amorphous Si3N4 with 4.3 NH2 and 4.3 NH per nm², HfCl4 adsorbed on a full inhibitor layer of hexafluoroacetylacetone (enol) (bound by Hhfac + NH2* → C5HO2F6* + NH3; 1.7 per nm²), 1.16 nm² cell by transition-state theory on r2SCAN+rVV10 (remark: not checked against measurements; one patch of a glass that a learned potential made; the slab has a lower form; with estimated vibrations) → Arrhenius E_a for molecular desorption at 250 °C 0.90 eV, log10 A (s⁻¹), molecular desorption, 250 °C 18.8, log10 of the rate constant for non-dissociative desorption in s⁻¹ at 150 °C 8.0, log10 of the rate constant for non-dissociative desorption in s⁻¹ at 250 °C 10.1, log10 of the rate constant for non-dissociative desorption in s⁻¹ at 350 °C 11.4
amorphous SiO2 with 4.1 OH/nm², (cyclopentadienyl)tris(dimethylamido)hafnium adsorbed on a full inhibitor layer of 2,2,6,6-tetramethyl-3,5-heptanedione (enol) (bound by Hthd + OH* → C11H19O2* + H2O; 1.4 per nm²), less one molecule per cell,, 1.45 nm² cell by transition-state theory on optB88-vdW//r2SCAN+rVV10 (remark: not checked against measurements; one patch of a glass that a learned potential made; the slab has a lower form; with estimated vibrations) → Arrhenius E_a for molecular desorption at 250 °C 1.22 eV, log10 of the rate constant for non-dissociative desorption in s⁻¹ at 150 °C 4.5, log10 of the rate constant for non-dissociative desorption in s⁻¹ at 250 °C 7.4, log10 of the rate constant for non-dissociative desorption in s⁻¹ at 350 °C 9.2